Calculated properties

| formula | space group | system | functional | calculated bandgap [eV] | experiment |
|---|---|---|---|---|---|
| HfTaPd10 | C2/m | - | mBEEF | 0.00 | - |
| SrCaSn2O6 | Pmc21 | fixed SrCaPb2O6 cell | HISS | 3.62 | - |
| GeSi3 | Cmcm | -2.25% isotropic strain within the (001) plane | evGW@r2SCAN | 0.74 | - |
| ScAgIn2 | Fm-3m | - | HSE03 | 0.00 | - |
| HfW2Si2C5 | R3m | - | DFT-HSE06 | 0.00 | - |
| Zn5In2S8 | I-4m2 | - | HISS | 3.14 | Zn5In2S8 (hexagonal): band gap 2.84 eV |
| Pb4SeTe3 | P4/mmm | +3% isotropic strain within the (110) plane | LC-ωPBE | 4.76 | - |
| InGeS3 | C2/m | -3% isotropic strain within the (001) plane | HSE06+D3(BJ) | 2.04 | - |
| zinc-blende CdTe | F-43m | at 3 GPa | DFT-r2SCAN | 1.37 | CdTe (zincblende, F-43m) at ambient pressure: band gap 1.43 eV (298 K) |
| ScInGaN3 | P3m1 | pressure: 12 GPa | SCAN0 | 3.97 | - |
| TaRh2Ga | I4/mmm | fixed HfRh2Ga cell | LAK | 0.00 | - |
| CaPd7 | Fm-3m | - | SG4 | 0.00 | - |
| RbSnP | R3m | - | DFT-PBEsol | 0.71 | - |
| Al3PAs2 | P63mc | -1% axial strain in the [1-100] direction | vdW-DF-cx | 1.53 | - |
| Sr2AgAs | R-3m | - | rMS-RPBEl | 0.67 | - |
| Pd2Cl5F3 | Cm | - | evGW@r2SCAN | 2.06 | - |